First-principles data

r2SCAN run on TlSe-type KInS2 finished: 3p-projected electron count per K site in the occupied bands = 6.0, mean energy of the filled potassium 3p states measured from the valence band edge = -12.94 eV, 5s-projected electron count per In site in the occupied bands = 0.9, mean energy of the filled indium 5s states measured from the valence band edge = -5.44 eV, 5p-projected electron count per In site in the occupied bands = 1.5, 3p-projected electron count per S site in the occupied bands = 4.9
r2SCAN+rVV10 run on CsCeSnSe4 (P2_1/m) finished: 5p-projected electron count per Cs site in the occupied bands = 6.0, mean energy of the filled cesium 5p states measured from the valence band edge = -8.75 eV, 5d-projected electron count per Ce site in the occupied bands = 1.7, 4f-projected electron count per Ce site in the occupied bands = 1.2, mean energy of the filled cerium 4f states measured from the valence band edge = -0.21 eV, 5s-projected electron count per Sn site in the occupied bands = 1.2